Calculated properties

| Crystal | Space group | System | Method | Remark | Result |
|---|---|---|---|---|---|
| amorphous HfO2 surface with an OH density of 6.7 nm⁻² | - | reaction OH* + BuNH2 → C4H10N* + H2O (BuNH2 = butylamine), 1.19 nm² supercell | r2SCAN+rVV10 | not checked against measurements; one patch of a glass that a learned potential made | reaction energy before product desorption, relative to the separated reactants -0.37 eV; ΔEr for non-interacting reactants going to non-interacting products 0.54 eV; desorption energy E_des of the gas-phase product 0.91 eV |
| Si | - | defect pair of interstitial F and a lattice vacancy, charge +1, atom: Si with 1 F at 1.66 Å and 3 Si at 2.33 to 2.36 Å, 1.7 Å from the defect | r2SCAN ΔSCF | such values missed their lab check; one k-point can split like atoms by about 0.3 eV; the frozen core may make Si's shifts 10 to 20% too large | ΔEB(Si 2p) relative to the perfect crystal 1.26 eV; initial-state contribution to the Si 2p core-level shift relative to the perfect crystal 1.00 eV; final-state relaxation contribution to the Si 2p BE shift from the perfect-lattice value 0.26 eV |
| the asymmetric 50.1° grain boundary (2 -3 0)/(-2 8 -7) (Σ39) in fcc Ir | - | - | LAK + Landauer transport | the same calculation in r2SCAN missed its lab check | resistance-area product 0.625 fΩ m²; mean electron reflection probability for incidence from the (2 -3 0) grain 56.0 %; mean electron reflection probability for incidence from the (-2 8 -7) grain 54.8 %; Landauer conductance per unit area 0.8869 ×10¹⁵ S/m² |
| neutral Co atom interacting with a neutral Ru atom in vacuum | - | lowest-energy spin-unrestricted solution found | scalar-relativistic CCSD(T) | less sure, as one determinant describes the pair poorly; unlike r2SCAN's | net unpaired electron count at an internuclear distance of 0.9 Å 1 |
| Ca-substituted polar orthorhombic HfO2 with Ca on 6.25% of cation sites and 3.12% of the O sites vacant to compensate it | - | (001) film, equibiaxial strain -2%, one SQS realization, cell contents Hf30Ca2O62 | r2SCAN+rVV10 | - | average QTAIM atomic charge of Ca 1.58 e; average QTAIM atomic charge of Hf 2.72 e; average QTAIM atomic charge of O -1.37 e |
| amorphous SiO2 surface with an OH density of 4.1 nm⁻² | - | reaction O-H* + MoO2Cl2 → O-MoO2Cl* + HCl at a full inhibitor layer of ethanol (bound by EtOH + OH* → C2H5O* + H2O; 3.4 per nm²), less one molecule per cell,, 1.45 nm² supercell | r2SCAN+rVV10 | one patch of a glass that a learned potential made; the slab has a lower form | transition-state H–Cl distance (reacting atoms) 1.48 Å; transition-state Mo–O distance (reacting atoms) 2.02 Å; transition-state O–H distance (reacting atoms) 1.30 Å; transition-state Mo–Cl distance (reacting atoms) 2.85 Å |
| clean NiSi(010) surface (indexed in Pnma with b as the shortest axis) | - | F atom (bonded to Si of the surface) of reacted CF2 (split into CF (on Ni and Si) and F (on Si)), areal coverage of 0.89 per square nanometer | r2SCAN ΔSCF on r2SCAN+rVV10 geometries | not checked against measurements; the thin slab distorts; the surface is metastable, as it has a lower form; other products may be lower | F 1s core-electron binding energy shift (ΔCEBE) relative to F bound to C in an isolated CF2 molecule once the adsorbate-free substrate's work function is added -5.81 eV; F 1s BE shift, initial-state part (adsorbate-free surface WF added, reference: F bonded to C in gas-phase CF2) -2.41 eV; final-state contribution to the F 1s core-level shift relative to F bonded to C in gas-phase CF2, with the work function of the adsorbate-free surface added -3.40 eV |
| an O vacancy with added 2 F near the interface of amorphous Al2O3 on amorphous InGaZnO4 | - | 5.1 Å into the amorphous Al2O3 from interface 2 | HISS | one site in one model; includes a wider rearrangement of the stack; a lower structure may be missing; not checked against measurements | passivation reaction energy referenced to F2 molecules, with the Fermi level at mid-gap of amorphous InGaZnO4 (negative = exothermic) -4.26 eV; passivation reaction energy (negative if exothermic) from 2 HF, releasing H2, Fermi level at mid-gap of amorphous InGaZnO4 1.82 eV |
| the gas-phase reaction PtCl4 → PtCl3 + Cl | - | - | ωB97M-V//PBE0-D3(BJ) | not checked against measurements; the functionals disagree widely | enthalpy of bond dissociation at 298 K 165.3 kJ/mol; ΔG (298 K, 1 bar) 122 kJ/mol; ΔG (500 K, 1 bar) 92 kJ/mol; ΔG (700 K, 1 bar) 64 kJ/mol |
| C on Si's site with added H near the interface of SiO2 on the polar faces of 4H-SiC | - | 0.8 Å into the 4H-SiC from interface 1, the Si face, (0001), of 4H-SiC against SiO2 | TASK | one site in one model; a metastable level in HSE06; the passivant doesn't stay bonded at the defect; includes a wider rearrangement of the stack; its depth differs with its charge; the same calculation in HSE06 missed its lab check | (+3/+2) charge transition level above the VBM of 4H-SiC 0.63 eV |
| Ga-Zn-O in the amorphous phase (Ga:Zn at. ratio 1:1) | - | Zn atom (bonded to 3 O; to 4 O without the defect; 1.50 Å from the defect) at an O vacancy (charge 0; the missing O was bonded to 1 Ga and 3 Zn; nearest metals Zn at 1.5 Å, Ga at 1.7 Å, Zn at 1.8 Å, Zn at 2.5 Å and Ga at 3.3 Å) | r²SCAN | not checked against measurements; a learned potential made the glass; with the core hole its sign may differ | Zn 1s binding energy shift in the initial-state approximation, relative to the Zn mean in the pristine film 0.71 eV; initial-state zinc 1s core-electron binding energy minus that of the same atom without the defect 1.04 eV |
| amorphous InGaZnO4 of low density (5.24 g/cm³) | - | O atom (bonded to 1 In, 1 Ga and 1 Zn; 2.63 Å from the defect) at an O vacancy holding two H (charge +2; as one H on metal and a hydroxyl; the missing O was bonded to 2 In and 2 Zn; nearest metals In at 2.0 Å, In at 2.2 Å, Zn at 2.2 Å, Zn at 2.3 Å and Ga at 3.4 Å) | HSE06 on r2SCAN geometries | such values missed their lab check; a learned potential made the glass; the sign means little, as η is near 1 | ¹⁷O C_Q 2.79 MHz |
| the 180° domain wall on (010) in polar orthorhombic (Pca21) Hf0.5Zr0.5O2 | - | with the tetragonal pattern reversed and the polar layers shifted by half a cell, cations ordered in planes that alternate along a | HSE06 on r2SCAN+rVV10 geometries | not checked against measurements | calculated energy gap (of a single domain, on the supercell's k-mesh) 5.74 eV; calculated energy gap (with the walls, on the supercell's k-mesh) 5.01 eV; VBM shift relative to a single domain 0.46 eV; conduction band edge energy referenced to the single-domain conduction band edge -0.26 eV |
| Al-terminated θ-CuAl2(110) / about 10 Å of melt-quenched TiN / Al-terminated θ-CuAl2(110) junction | - | lowest-E of 3 small models, layers in order from the bottom up, parallel close-packed rows | r²SCAN | this method missed its lab check; a learned potential made the glass | minimum rigid work of separation over all cuts 2.18 J m⁻²; relaxed work of separation at the weakest rigid cut 1.72 J m⁻²; rigid work of separation (between the lower CuAl2 and the TiN) 2.18 J/m²; rigid work of separation (between the TiN and the upper CuAl2) 2.49 J/m² |
| AlN | P6_3mc | ordered Si-for-Al substitution (1 per 8 Al sites), B4 parent lattice, cell formula Al7SiN8, cell symmetry P3m1, total charge 0, tensile axis [0001], uniaxial stress conditions | r²SCAN | run without spin, though a magnetic state lies lower at the highest stress; on a coarse k-mesh that may miss the band edges | HOMO–LUMO gap at the maximum r2SCAN stress (zero if the dopant introduces carriers) 0.00 eV |
| gaseous Zr(NH2)(NMe2)2 | - | name: amidobis(dimethylamido)zirconium | ωB97M-V//ωB97X-D3(BJ) | - | proportion of Zr 4d character in the vertically ionised molecular orbital 65 %; proportion of Zr 5s character in the vertically ionised molecular orbital 31 %; RMS radius of the orbital vacated by vertical ionization 1.8 Å |
| reaction Sc(N(CH3)2)3* → Sc(CH3NCH2)(N(CH3)2)2* + H* on Al/Sc-terminated Al3Sc(111) | - | - | rev-vdW-DF2 | - | dTS(C-H), breaking bond 1.75 Å; magnitude of the imaginary vibrational wavenumber at the saddle point, slab kept rigid 777 cm-1; net Bader charge of the adsorbate at the transition state -0.84 e; change in forward activation energy on including zero-point energy -0.19 eV |
| Cl⁻ + MoOCl⁺ ion-pair channel of gas-phase MoOCl2 under electron impact | - | - | r2SCAN-D4//ωB97X-D3(BJ) | not checked against measurements | thermodynamic threshold (T = 0 K) 9.25 eV |
| the reaction dmbd* + O* → CH3C(CH2)C(CH2)CH2* + OH* on Ru(10-15) | - | dmbd: 2,3-dimethylbutadiene | rev-vdW-DF2 | - | dTS(C-H), breaking bond 1.48 Å; length of the forming H-O bond in the transition state 1.31 Å; magnitude of the imaginary vibrational wavenumber at the saddle point, slab kept rigid 1483 cm-1; net Bader charge of the adsorbate at the transition state -1.15 e; change in forward activation energy on including zero-point energy -0.17 eV |
| bond-breaking step MoO2Cl2* → MoOCl2* + O* on oxygen-precovered molybdenum (110), 10.7 O nm⁻² | - | surface cell area 1.12 nm² | harmonic transition-state theory on optB88-vdW//rev-vdW-DF2 | the same calculation in rev-vdW-DF2 missed its lab check on clean surfaces' barriers; the layer rearranges into a higher form than its reference, and a lower one may exist; an adsorbed state may be short-lived; it may split as it lands; the layer has a lower arrangement that the search missed; the barrier may be far too high, as the path may not begin at the reactant's lowest pose; may be too fast, as any rise to the separated fragments isn't counted | lg(k_fwd/s⁻¹) at 200 °C 6.7; lg(k_fwd/s⁻¹) at 300 °C 7.7; lg(k_fwd/s⁻¹) at 400 °C 8.5 |
| amorphous mixed oxide of indium, gallium and zinc in the atomic proportions 1:1:4 | - | O atom (bonded to 1 In and 3 Zn at 2.02 to 2.11 Å), sample 1, generated by quenching, no defect introduced | r²SCAN | such values missed their lab check; a learned potential made the glass | ¹⁷O C_Q -3.43 MHz; quadrupolar asymmetry 0.72 |
| InP | - | In-site Mo, charge state +1, 2 unpaired electrons, free-carrier scattering neglected, defect concentration 1 × 10²⁰ cm⁻³ | r2SCAN + T-matrix and Boltzmann transport | this method missed its lab check on dopants that give free carriers; the defect's scattering is probably a little low; leaves out scattering by the defect's spin or reorientation | phonon thermal conductivity at 200 K 52.3 W/m-K; phonon thermal conductivity at 400 K 27.7 W/m-K; phonon thermal conductivity at 600 K 18.0 W/m-K |
| clean W(110) surface | - | O atom (bonded to Ru) of intact adsorbed RuO4, areal coverage of 0.88 per square nanometer | r2SCAN on r2SCAN+rVV10 geometries | partly dissociated, with a bond stretched by over 18%; at best metastable, as a reacted form is lower | Bader charge on O in the ground state -0.61 e |
| single H trapped at an O vacancy in amorphous Ga–Zn–O with an Ga:Zn cation ratio of 5:1 | - | mean value over the sites | DD-PBE0 | a learned potential made the glass; not checked against measurements | Ea,min of the single hop from H on metal to hydroxyl, q = +1 1.32 eV; minimum single-hop migration barrier of H among metal sites, q = +1 1.56 eV |